Simulation summary

Formula & Space group & Case & Functional & Remark & Computed band gap [eV] & measured \\
\hline
FeNi7 & Fm-3m, #225 & - & OFR2 & - & 0.00 & - \\
SnPbSSe & Cm & - & HSE06 & doubtful: the cells may differ in a second way, such as a distortion that only some of them made, so their differences needn't come from the stated change & 0.44 & - \\
CaPb4S5 & Immm, #71 & - & r2SCAN & - & 1.12 & - \\
Au2CuSn & R3m & -1% biaxial strain in the (10-10) plane & r2SCAN & - & 0.00 & - \\
Ge2IrPdSr & I-4m2, #119 & - & HSEsol+SOC & - & 0.00 & - \\
TaWRu3Co3 & P4mm & - & HSE06 & - & 0.00 & - \\
SZr & P4/nmm, #129 & - & HSE03 & - & 0.00 & SZr (NaCl type, Fm-3m): band gap = 0 eV (a metal, no gap) \\
Tl2CdZnF6 & Fm-3m & on the lattice of Cs2CdZnF6 & PBEsol & - & 3.94 & - \\
MgMnPt2 & Pmmm, #47 & under uniaxial strain of +0.75% in the [110] direction & r2SCAN & - & 0.00 & - \\
BaF6Si & Fm-3m, #225 & +4.5% (001) biaxial strain, out-of-plane dimension fixed & HISS & - & 9.65 & - \\
AuInSb2 & P4mm & - & r2SCAN & - & 0.00 & - \\
Mg2O3Sr & Immm, #71 & in the BaMg2O3 lattice & DD-r²SCANH & - & 5.89 & - \\